{"compound": "Al-deficient site (V_Al) with 2 H added, close to the a-Al2O3/a-InGaZnO4 interface", "system": "1.8 Å from interface 1 on the amorphous Al2O3 side", "method": "HSE06 hybrid DFT", "remark": "one site in one model; this method missed its lab check", "isotropic O-17 hyperfine coupling constant of the atom with the largest spin density, charge state 0 [MHz]": -43.4}
{"compound": "interstitial oxygen close to the interface between Al2SiO5 and GaN(0001)", "system": "3.1 Å into the amorphous Al2SiO5 from interface 2, the N face, (000-1), of GaN against Al2SiO5, bonded to 1 Al + 1 O at charge +1, bonded to 1 Al + 1 Si at charge -2", "method": "HSE06 hybrid DFT", "remark": "one site in one model; the defect moves or rebonds away from this site; this method missed its lab check", "isotropic O-17 hyperfine coupling constant of the atom with the largest spin density, charge state -1 [MHz]": -45.0}
{"compound": "interstitial H near the interface of amorphous Al2O3 on ZnO(11-20)", "system": "host a-Al2O3, depth from interface 1: 2.7 Å, bonded neighbors: 1 O at q = +1, 2 Al at q = -1", "method": "HSE06 hybrid DFT", "remark": "one site in one model; this method missed its lab check", "isotropic O-17 hyperfine coupling constant of the atom with the largest spin density, charge state 0 [MHz]": -51.4}
{"compound": "interstitial oxygen close to the interface between Al2O3 and GaN(0001)", "system": "3.8 Angstrom into the amorphous Al2O3 layer from interface 1, the Ga-face (0001) GaN/Al2O3 interface, 0 state bonded to 2 Al + 1 O, -2 state bonded to 3 Al", "method": "HSE06 hybrid DFT", "remark": "one site in one model; this method missed its lab check", "isotropic O-17 hyperfine coupling constant of the atom with the largest spin density, charge state -1 [MHz]": -84.4}
{"compound": "interstitial O near the interface of amorphous SiO2 on amorphous InGaZnO4", "system": "1.8 Å into the amorphous InGaZnO4 from interface 1, bonded to 1 In + 1 Si + 1 Zn at charge +2, bonded to 1 In + 1 Si + 1 Zn at charge -2", "method": "HSE06 hybrid DFT", "remark": "one site in one model; the defect moves or rebonds away from this site; this method missed its lab check", "isotropic O-17 hyperfine coupling constant of the atom with the largest spin density, charge state +1 [MHz]": -49.5}